Computed values

Within PBEsol ΔSCF on r²SCAN+rVV10 geometries, a C atom (in C7H11NZr; bonded to H, 2 C and Zr; one of 5 alike) of the adsorbed product of the step O-H* + O-Zr(C5H5)(NMe2)2* → (O)2Zr(C5H5)(NMe2)* + HNMe2 (earlier: ZrCp(NMe2)3 binds at O-H and loses NMe2 as HNMe2) on hydroxylated (-111) surface of monoclinic HfO2 with 2.3 terminal and 2.3 bridging OH groups per nm² (coverage 0.76 per nm²) (remark: its lab check passed, but had no case like this; the product may have lower forms) is found to have a C 1s core-level binding energy (CLBE, from the surface's pre-adsorption vacuum level, aligned to one measured peak) of 289.43 eV.
Within r²SCAN+rVV10//rev-vdW-DF2, the conversion of adsorbed CH3CH(CH3)OH to adsorbed CH3CH(CH3)O plus adsorbed hydrogen on Ru(0001) covered beforehand by 1.3 hfac per nm² (1.59 nm² cell, hfac: hexafluoroacetylacetonate) (remark: the same calculation in rev-vdW-DF2 missed its lab check on clean surfaces' barriers; the barrier may be too high, as the path starts above the reactants' lowest state; the clean surface's cell may differ in width) is found to have a difference in gas-referenced transition-state energy between the covered and clean surfaces (covered − clean) of -0.12 eV.
An O atom (bonded to 1 In and 3 Zn; 3.17 Å from the defect) at an O vacancy holding one H (charge -1; as H on metal; the missing O was bonded to 4 Zn; nearest metals Zn at 1.9 Å, Zn at 1.9 Å, Zn at 2.0 Å, Zn at 2.5 Å and In at 3.0 Å) in amorphous In-Zn oxide (In:Zn = 1:5) was studied in HSE06 on r²SCAN geometries (remark: such values missed their lab check; a learned potential made the glass; it may ionize in a larger cell; metals trap two of the electrons, and in HSE06 such forms are almost never as stable as charge +1), where its ¹⁷O NMR quadrupolar coupling parameter C_Q equals 2.62 MHz.
Within r²SCAN + T-matrix and Boltzmann transport, the Sb_Zn defect in wurtzite ZnO (P63mc, hexagonal) (charge +2, 1 unpaired electron, no free-carrier scattering, 1e20 defects/cm³) (remark: this method missed its lab check on dopants that give free carriers; leaves out scattering by the defect's spin or reorientation; the longest shear waves are probably too slow) is found to have an avg. phonon-defect scattering rate (ΔM only, f = 0.5 THz) of 0.0095 ns⁻¹ and an avg. phonon-defect scattering rate (ΔM only, f = 1 THz) of 0.16 ns⁻¹.
Within ωB97M-V/SMD//B3LYP-D4 with no outer waters, the aqueous conversion of [Ti(C6H4O2)(OH)(H2O)4]⁺ (pentagonal bipyramidal, singlet, ligand bound by 2 phenolic O) to [Ti(C6H4O2)(OH)(H2O)3]⁺ (octahedral, singlet, ligand bound by 2 phenolic O) (balanced by liquid water; ligand, in any protonation state: catecholate) (remark: not checked against measurements) is found to have a standard Gibbs energy change (ΔG°, 25 °C) of -10.4 kJ/mol.
the reaction of Cu(iPr-amd) with NH2 in the gas phase to form Cu(CH3CH(CH3)NC(CH3)NC(CH3)CH3) + NH3 (iPr-amd: N,N'-diisopropylacetamidinate) was studied in transition-state theory with Eckart tunneling on ωB97M-V//ωB97X-D3(BJ) (remark: not checked against measurements; in ωB97M-V at 300 °C it's limited by collisions, so only an upper bound; overstated, as the saddle lies below the reactants), where its base-10 logarithm of the high-pressure-limit probability of reaction per collision at 100 °C equals 0.0, its base-10 logarithm of the high-pressure-limit probability of reaction per collision at 200 °C equals 0.0, its base-10 logarithm of the high-pressure-limit probability of reaction per collision at 300 °C equals 0.0 and its base-10 logarithm of the high-pressure-limit probability of reaction per collision at 400 °C equals 0.0.
Within HSE06 on r²SCAN geometries, an O atom (bonded to 3 In and 1 Zn; 3.39 Å from the defect) at an O vacancy (charge 0; the missing O was bonded to 2 In and 1 Ga; nearest metals In at 1.5 Å, In at 2.0 Å, Ga at 2.1 Å, Ga at 3.2 Å and Zn at 3.4 Å) in amorphous multicomponent oxide with In, Ga and Zn cations in a mole ratio of 2:1:2 (remark: such values missed their lab check; a learned potential made the glass) is found to have a ¹⁷O NMR quadrupolar coupling parameter C_Q of -2.04 MHz.
Within HSE06 ΔSCF on r²SCAN+rVV10 geometries, a C atom (bonded to 2 H and 2 C; C-C 1.50 to 1.52 Å) of intact adsorbed Ru(EtCp)2 on bare (0001)-oriented β-Si3N4 surface (coverage 0.67 per nm²) (remark: its lab check passed, but had no case like this; the surface is metastable, as it has a lower form; partly dissociated, with a bond stretched by over 18%) is found to have a C 1s core-level binding energy (CLBE, from the surface's pre-adsorption vacuum level, aligned to one measured peak) of 291.61 eV.
The W_i defect in zinc-blende GaAs (charge +3, spin 3/2, about Td symmetry, nucleus: As with 4 Ga at 2.37 to 2.47 Å, 5.06 Å from the atom with the most spin, mean of 4 alike) was studied in HSE (remark: the isotropic part lacks core polarization; in a test radical the isotropic part was over 25% off the all-electron value), where its ⁷⁵As isotropic hfcc equals 8.89 MHz and its b(⁷⁵As) (anisotropic hf term, A∥ = a + 2b) equals 2.18 MHz.
The Sb_Al defect in ordered In0.5Al0.5P (P-4m2, tetragonal) was studied in r²SCAN with HSE06 band edges, where its no-phonon line energy for hole trapping by the defect in charge state 0 equals 1.27 eV, its reorganization energy for hole capture by the q = 0 defect equals 0.25 eV, its mean phonon energy Eph for capture of a hole by the 0 charge state equals 28 meV, its classical NMP hole-capture barrier (initial charge state 0) equals 1.05 eV and its emission bandwidth at room temperature for hole capture by a center of charge 0 equals 0.28 eV.
An O atom (bonded to 3 In and 1 Zn; 3.64 Å from the defect) at an O vacancy holding two H (charge 0; as two H on metals; the missing O was bonded to 4 In; nearest metals In at 2.1 Å, In at 2.3 Å, In at 2.4 Å, In at 2.8 Å and Zn at 3.7 Å) in amorphous In-Zn-O with In:Zn = 2:1 was studied in HSE06 on r²SCAN geometries (remark: such values missed their lab check; a learned potential made the glass), where its ¹⁷O NMR quadrupolar coupling parameter C_Q equals 1.38 MHz.
Within r²SCAN+rVV10, rock salt Al0.67Sc0.33N with Zn on 4.17% of the cation sites and O on 4.17% of the anion sites (stress-free, one quasi-random Al30Sc16Zn2N46O2 cell) (remark: this method missed its lab check) is found to have an E − Ewz of 119.2 meV per formula unit.
the Hf(CH3O)I3 + CH3OH → Hf(CH3O)2I2 + HI TS (protolysis, gas phase) (singlet path) was studied in ωB97X-D3(BJ), where its length of the forming H–I bond equals 1.70 Å and its MBO of the forming H–I bond equals 0.79.
Within LAK on r²SCAN geometries, an O atom (bonded to 1 In and 2 Ga; 2.17 Å from the defect) at interstitial H (charge +1; as a hydroxyl; nearest metals Zn at 2.4 Å, In at 2.5 Å, Zn at 2.6 Å, Ga at 2.8 Å and Zn at 3.5 Å) in amorphous multicomponent oxide with In, Ga and Zn cations in a mole ratio of 1:3:2 (remark: such values missed their lab check; a learned potential made the glass) is found to have a ¹⁷O NMR quadrupolar coupling parameter C_Q of 4.69 MHz.
A surface O atom (bonded to Si, and to V of the adsorbate; accepting an H bond from O; 0.6 Å below the adsorbate-free surface's top heavy atom; one of 2 alike) beside the adsorbed product of the step O-H* + O-VO(OiPr)2* → (O)2VO(OiPr)* + iPrOH (earlier: VO(OiPr)3 binds at O-H and loses OiPr as iPrOH) on non-crystalline SiO2 carrying 4.1 OH per nm² of surface (coverage 0.69 per nm²) was studied in r²SCAN+rVV10 (remark: one small patch, and a learned potential made the glass; the surface is metastable, as it has a lower form; the product may have lower forms), where its oxygen–silicon bond length equals 1.64 Å, its O–V bond length to the adsorbate equals 1.82 Å and its H···acceptor distance of the hydrogen bond accepted from O equals 1.79 Å.
Within PBEsol (partly with r²SCAN force constants) + T-matrix and Boltzmann transport, the Rh_Ga defect in beta-Ga2O3 (C2/m, monoclinic) (octahedral Ga site, neutral, 1e20 defects/cm³, 300 K, relaxation-time approximation) (remark: the same calculation in r2SCAN missed its lab check) is found to have a 50% accumulation frequency of the lattice thermal conductivity of 2.2 THz and a phonon mean free path Λ corresponding to a normalized cumulative thermal conductivity of 50% of 74 nm.
Within DD-r²SCAN, Cd on Ga's site next to Fe on Ga's site in wurtzite GaN (P63mc) (in its lowest form at each charge) (remark: the spin is unsure; its two charges lie on unlike sites or axes; not checked against measurements) is found to have a (0/+) defect level above the top of the valence band of 0.29 eV, a pressure coefficient of the (+1/0) transition level relative to the valence band maximum of -3 meV/GPa and a rate of change with pressure of EC − ET for the (+1/0) level of 40 meV/GPa.
Within HSE, interstitial H next to interstitial H in BN (F-43m) (charge +1, spin 1/2, about C3v symmetry, nucleus: N with 4 B at 1.56 to 1.61 Å and 1 H at 1.68 Å, 1.68 Å from the atom with the most spin, mean of 3 alike) (remark: this charge is never the stable one) is found to have a ¹⁴N isotropic hyperfine coupling constant of 15.6 MHz, a nitrogen-14 anisotropic hyperfine parameter (A∥ − a)/2 of 3.91 MHz, a ¹⁴N nuclear quadrupole coupling constant of -0.59 MHz, an asymmetry parameter of the electric-field-gradient (EFG) tensor of 0.28, a ∫(ρ↑ − ρ↓) dV over the atom's Voronoi cell of 0.063 electrons and a spin-up minus spin-down s occupation in the atom's PAW sphere of 0.006 electrons.
An O atom (of a hydroxyl; neighbours Ga at 1.91 Å (which has 5 O), In at 2.37 Å (6 O); H at 0.974 Å; 0.97 Å from the defect) at interstitial H (charge +1; as a hydroxyl; nearest metals Ga at 2.3 Å, Ga at 2.6 Å, In at 2.6 Å, In at 3.0 Å and Ga at 3.0 Å) in amorphous multicomponent oxide with In, Ga and Zn cations in a mole ratio of 2:3:1 (1 eV broadening, energy scale calibrated to ZnO's measured peak) was studied in r²SCAN with half a core hole (remark: not checked against measurements; a learned potential made the glass), where its σ_peak (O K-edge absorption, 1st of 3 peaks) equals 0.67 Mb, its O K-edge absorption cross section at the 2nd of 3 peaks equals 1.25 Mb and its O K-edge absorption cross section at the 3rd of 3 peaks equals 1.09 Mb.
Y at a Σ = 11 (332)[1-10] symmetric tilt GB in body-centred cubic Mo (one solute atom per 0.93 nm²) was studied in GGA-PBEsol (remark: the same calculation in r2SCAN missed its lab check), where its ΔE_seg for the most stable segregation site, bulk Mo substitutional reference (negative = attractive) equals -1.40 eV.
a ZnBr2/ZrSe2 bilayer with CdI2-type ZnBr2 over ZrSe2, antiparallel, in AbC AcB stacking (sites lettered from the bottom, anions in capitals, strained to a common lattice) was studied in r²SCAN+rVV10 (remark: not checked against measurements; rough, as the fitted sliding curve is poor), where its frequency of the shearing vibration between rigid layers equals 15.0 cm⁻¹.
Within HSE06 on r²SCAN geometries, an O atom (bonded to 2 In and 2 Zn at 2.01 to 2.28 Å) in amorphous In-Zn oxide (In:Zn = 1:1) (defect-free, quenched sample 6) (remark: such values missed their lab check; a learned potential made the glass) is found to have a ¹⁷O NMR quadrupolar coupling parameter C_Q of 1.73 MHz.
The F_O–P_Si center in hafnon (HfSiO4) (charge -4, C1 symmetry, local vibrational mode: the 3rd highest of 3, mostly of atoms other than the defect's P and F, in a phonon gap) was studied in r²SCAN (remark: may lie within the host's longitudinal optical band), where its normalized kinetic energy distribution (KED) weight of the O atom contributing most to the mode out of 5 nearby equals 0.18, its squared amplitude of the normalised mass-weighted eigenvector on one O atom at a distance of 1.67 Å from the defect P equals 0.10, its squared amplitude of the normalised mass-weighted eigenvector on one O atom at a distance of 2.61 Å from the defect F equals 0.10, its kinetic energy distribution (KED) fraction for one silicon atom 2.13 Å from the defect's phosphorus equals 0.10, its squared amplitude of the normalised mass-weighted eigenvector on a nearby O atom (2nd largest value among 5 such atoms) equals 0.10 and its mode kinetic energy fraction on the 3rd-largest contributor of 5 nearby O atoms equals 0.08.
the product complex of the gas-phase ligand exchange WO2Cl2 + Al(N(CH3)2)3 → WO2(N(CH3)2)Cl + Al(N(CH3)2)2Cl (singlet) was studied in ωB97X-D3(BJ), where its Al–Cl separation for the bond created by the reaction equals 2.12 Å and its Al-Cl Mayer bond order (bond formed by the reaction) equals 1.13.
An O atom (bonded to 4 In; 3.01 Å from the defect) (the higher in coupling of 2 such) at an O vacancy with one H 2.9 Å away (charge -1; as H on metal; the missing O was bonded to 3 In and 1 Zn; the metals nearest to the vacant site are In at 1.9 Å, In at 2.1 Å, Zn at 2.2 Å, In at 2.2 Å and In at 3.6 Å) in amorphous In-Ga-Zn oxide (In:Ga:Zn = 4:1:1) was studied in HSE06 on r²SCAN geometries (remark: such values missed their lab check; a learned potential made the glass; it may ionize in a larger cell; metals trap two of the electrons, and in HSE06 such forms are almost never as stable as charge +1; the sign means little, as η is near 1), where its ¹⁷O NMR quadrupolar coupling parameter C_Q equals 1.94 MHz.
an extra Ti atom in amorphous Si3N4 (mean over cells' lowest sites) was studied in DD-PBE0 on r²SCAN geometries (remark: not checked against measurements; a learned potential made the glass; the guest binds to a flaw of the glass in some cells; charge or spin leaves the guest in some cells; this method may prefer other sites), where its (2+/3+) defect level above the top of the valence band equals 2.06 eV and its (+/2+) defect level above the top of the valence band equals 2.08 eV.
the reaction Zr(N(CH3)2)* + H* → Zr* + HN(CH3)2* on Al-terminated D023-ZrAl3(110) was studied in harmonic transition-state theory on rev-vdW-DF2 (remark: this method missed its lab check on barriers), where its log10 of the site-normalized forward rate constant in s⁻¹ at unit coverages, 200 °C equals -10.4, its log10 of the site-normalized forward rate constant in s⁻¹ at unit coverages, 300 °C equals -6.5, its log10 of the site-normalized forward rate constant in s⁻¹ at unit coverages, 400 °C equals -3.7 and its log10 of the reverse reaction rate per site in s⁻¹ at unit coverages and 300 °C equals 1.4.
the gas-phase dissociative ionization e⁻ + SbCl2(NEt2) → SbCl2⁺ + NEt2 + 2 e⁻ was studied in ωB97M-V//ωB97X-D3(BJ) (remark: not checked against measurements), where its reaction threshold energy from thermochemistry at 0 K equals 10.69 eV.
A Ga atom (bonded to 6 O; to 5 O without the defect; 3.85 Å from the defect) at interstitial H (charge -1; as H on metal; nearest metals Ga at 1.6 Å, Zn at 2.1 Å, In at 2.8 Å, Zn at 3.0 Å and Zn at 3.2 Å) in amorphous multicomponent oxide with In, Ga and Zn cations in a mole ratio of 1:2:1 was studied in LAK on r²SCAN geometries (remark: such values missed their lab check; a learned potential made the glass; usually not the lowest form at this charge), where its ⁷¹Ga quadrupole coupling constant (C_Q) equals -12.1 MHz.
A Zn atom (bonded to 4 O; 2.78 Å from the defect) at an O vacancy with one H 2.5 Å away (charge -1; as H on metal; the missing O was bonded to 2 In and 2 Zn; the metals nearest to the vacant site are In at 1.6 Å, In at 1.9 Å, In at 2.5 Å, Zn at 2.5 Å and Zn at 2.8 Å) in amorphous In-Ga-Zn oxide (In:Ga:Zn = 5:1:6) was studied in HSE06 on r²SCAN geometries (remark: such values missed their lab check; a learned potential made the glass; it may ionize in a larger cell; metals trap two of the electrons, and in HSE06 such forms are almost never as stable as charge +1; includes a lasting rearrangement of the glass), where its C_Q(⁶⁷Zn) equals 29.3 MHz.
N* on I-precovered, Al/Co-terminated CoAl(110) (3.3 I/nm²) (0.91 nm² cell) was studied in optB88-vdW//rev-vdW-DF2 (remark: the same calculation in rev-vdW-DF2 missed its lab check on clean surfaces), where its formation energy ΔEf with respect to gaseous NH3 and H2 equals 0.17 eV and its ΔΔE_ads vs. clean surface (positive = weaker binding) equals 0.16 eV.
the protolytic elimination of HBr from WH2Br3 + H2 to form WH3Br2 in the gas phase was studied in ωB97X-D3(BJ), where its r(W–H) for the bond formed in the first product equals 1.68 Å, its Mayer bond order of the first product's new tungsten–hydrogen bond equals 0.96, its first product's Hirshfeld charge on tungsten equals 0.35 e, its d(H–Br) of the new bond in the second product equals 1.42 Å and its MBO(H–Br) for the new bond in the second product equals 0.99.